{"compound": "interstitial hydrogen close to the interface of amorphous Al2O3 with the (001) face of In2O3 in the bixbyite structure", "system": "2.6 Å into the bixbyite In2O3 from interface 2, bonded to 1 O at charge +1, bonded to 1 Al + 1 In at charge -1", "method": "HSE06", "remark": "one site in one model; one charge is only metastable; this method missed its lab check", "position of the +1/0 defect level above the bixbyite In2O3 valence band maximum [eV]": 5.40, "transition level below conduction band of bixbyite In2O3 (+1/0) [eV]": -2.80, "thermodynamic transition level ε(+1/0) relative to the valence band maximum of amorphous Al2O3 [eV]": 4.96, "CTL (+1/0) depth below the a-Al2O3 CBM [eV]": 0.47}